{"compound": "InTl2GaSe4", "space_group": "P2/m", "system": "(110) surface, 13.6 Å film", "method": "MACE-MPA-0 (machine-learned potential)", "surface energy [J/m2]": -0.13}